crystal	space group	functional	result
K1 Sc1 Se2	R-3m	r2SCAN+rVV10	ΔE for Se(s) release 3.75 eV atom⁻¹; mass fraction released as Se in the first step 48.9 %
SmTlPb2	I4/mmm	r2SCAN meta-GGA	ρ 11.20 g cm⁻³; decomposition energy ΔEd (compound minus competing phases) 35 meV atom⁻¹; DOS at the Fermi level 0.45 per eV per atom
Bi1 Li5 O4	P21/m	r2SCAN meta-GGA	net magnetization 0.00 Bohr magnetons per atom
Ag1 Se2 Sn1	I41/amd	HSEsol	atomic volume 22.2 Å³/atom